Calculated properties

1. Cd2GaLiSSe3 (Cm, No. 8), Cm ordering, 50% unlike pairs: AM05 (remark: doubtful: it includes the strain energy of another functional's geometry) configurational energy relative to the ordered Cm structure containing 67% unlike pairs 24.95 meV per atom